Calculated properties

According to strained cells' levels (r2SCAN, without spin-orbit coupling), NbS2Cl2 [C2/m] (temperature: 300, bands: hse06, carriers: electrons, doping: 19) has a CBM deformation potential E_def of 1.3 eV.
According to strained cells' levels (r2SCAN, without spin-orbit coupling), orthorhombic LiZn4GaO6 [C222] (temperature: 300, bands: hse06, carriers: electrons, doping: 19) has a CBM deformation potential E_def of 3.1 eV.
According to strained cells' levels (r2SCAN, without spin-orbit coupling), sulvanite-type Cu3VTe4 [P-43m] (temperature: 300, bands: hse06, carriers: electrons, doping: 19) has a CBM deformation potential E_def of 1.3 eV.
According to strained cells' levels (r2SCAN, without spin-orbit coupling), orthorhombic dicalcium germanate (Ca2GeO4) [Pnma] has a CBM deformation potential E_def of 1.6 eV.